With r²SCAN, we obtain for V_O + H near the interface of a-ZrO₂ on a-Al₂O₃ (distance from interface 1 into the amorphous Al₂O₃: 0.1 Å) (remark: one site in one model; the glass itself may hold the carrier; the defect moves or rebonds away from this site; includes a wider rearrangement of the stack; the same calculation in HSE06 missed its lab check) a Fermi level above the amorphous ZrO₂ VBM at which charge states +1 and 0 have equal formation energy of 3.48 eV.